KHCO3 in P1 | r2SCAN | volume: 13 Å3/atom
CrSCl in I4$_{1}$md, element: Cr | PBEsol+U+V (U and V by linear response) | maximum local magnetic moment (PBEsol+U+V): 3.06 μB
Li2BaSrBi2 in P-3m1 | r2SCAN+rVV10 | net spin moment: 0.0 μB per atom
WTiO$_{2}$F$_{6}$ in Amm2 | HSE06 | computed min. direct gap: 4.36 eV
VScBa$_{2}$O$_{6}$ in Fm-3m | r2SCAN+rVV10 | volume: 13 Å3/atom
Ga$_{4}$P$_{4}$Se$_{3}$S$_{13}$ in P1 | r2SCAN+rVV10 | volume: 24 Å3/atom
NaLiS2 in P63/mmc | r2SCAN | computed band gap E$_{g}$: 1.3 eV
LiNbO2F2 in I-4m2 | r2SCAN+rVV10 | ρ: 3.96 g/cm3 | formation energy with respect to competing phases: 41 meV/atom | atomization energy per atom: 5.75 eV atom⁻¹